First-principles data

wolframite-type nickel tungstate, (010) plane strained biaxially by -1% by LAK -> net magnetic moment 0.33 μB/atom
tetragonal ordered ZrNbAl0.5Ga0.5 (No. 107) by PBEsol -> density of states within about 0.4 eV of the Fermi level 0.850 states/eV per atom, energy relative to the P4/nmm order 1.822 meV/atom